cubic Sc3Te4 [I-43d] by r²SCAN => mass density 5.75 g/cm^3, formation energy with respect to competing phases 256 meV/atom, E_coh per atom 4.21 eV atom⁻¹, total density of states (TDOS) at EF 0.74 per eV per atom
orthorhombic Co5Ru [Amm2] by r²SCAN => mass density 9.72 g/cm^3, formation energy with respect to competing phases 128 meV/atom, E_coh per atom 4.84 eV atom⁻¹, total density of states (TDOS) at EF 0.80 per eV per atom
cubic Mo12NiSi3 [Fm-3] by r²SCAN => mass density 9.26 g/cm^3, formation energy with respect to competing phases 19 meV/atom, E_coh per atom 5.63 eV atom⁻¹, total density of states (TDOS) at EF 0.40 per eV per atom
Na3GeTe3 [P21/c] by r²SCAN => mass density 3.89 g/cm^3, formation energy with respect to competing phases 9 meV/atom, E_coh per atom 2.79 eV atom⁻¹ [experiment: Na3GeTe3 (monoclinic): density 3.91 g/cm³ (X-ray density)]
LaHgAl [C2/m] by r²SCAN => mass density 8.03 g/cm^3, formation energy with respect to competing phases -2 meV/atom, E_coh per atom 3.23 eV atom⁻¹, total density of states (TDOS) at EF 0.46 per eV per atom
orthorhombic GePd by r²SCAN => mass density 9.21 g/cm^3, formation energy with respect to competing phases -27 meV/atom, E_coh per atom 4.41 eV atom⁻¹, total density of states (TDOS) at EF 0.25 per eV per atom
cobalt blue (Al2CoO4) by r²SCAN+U => mass density 4.41 g/cm^3, formation energy with respect to competing phases -54 meV/atom [experiment: density 4.37 g/cm³ (cubic)]
monoclinic SSeSi [C2/m] by r²SCAN+rVV10 => mass density 2.93 g/cm^3, formation energy with respect to competing phases 15 meV/atom, E_coh per atom 4.15 eV atom⁻¹ [experiment: SSeSi (phase not stated): density 2.63 g/cm³ (orthorhombic, shock-synthesised)]
Al4(P2S6)3 [C2] by r²SCAN+rVV10 => mass density 2.53 g/cm^3, formation energy with respect to competing phases -15 meV/atom, E_coh per atom 3.89 eV atom⁻¹
hexagonal B2Ir3Sr [P6/mmm] by r²SCAN => mass density 13.86 g/cm^3, formation energy with respect to competing phases 34 meV/atom, E_coh per atom 6.50 eV atom⁻¹, total density of states (TDOS) at EF 0.16 per eV per atom
orthorhombic perovskite H3MgNa by r²SCAN+rVV10 => mass density 1.54 g/cm^3, formation energy with respect to competing phases -21 meV/atom, E_coh per atom 2.30 eV atom⁻¹
In3Se4 [I-42m] by r²SCAN+rVV10 => mass density 5.13 g/cm^3, formation energy with respect to competing phases 103 meV/atom, E_coh per atom 3.24 eV atom⁻¹, total density of states (TDOS) at EF 0.31 per eV per atom
Nb5Cu4Si4 [I4/m] by r²SCAN => mass density 7.42 g/cm^3, formation energy with respect to competing phases -13 meV/atom, E_coh per atom 5.65 eV atom⁻¹, total density of states (TDOS) at EF 0.28 per eV per atom
Ca3TmRh8 [R3m] by r²SCAN => mass density 8.82 g/cm^3, formation energy with respect to competing phases -2 meV/atom, total density of states (TDOS) at EF 0.92 per eV per atom
orthorhombic Ni3Y2 [Cmce] by r²SCAN => mass density 6.79 g/cm^3, formation energy with respect to competing phases 13 meV/atom, E_coh per atom 4.80 eV atom⁻¹, total density of states (TDOS) at EF 0.64 per eV per atom
cubic AgCdSb [F-43m] by r²SCAN+rVV10 => mass density 7.98 g/cm^3, formation energy with respect to competing phases 70 meV/atom, E_coh per atom 2.42 eV atom⁻¹, total density of states (TDOS) at EF 0.28 per eV per atom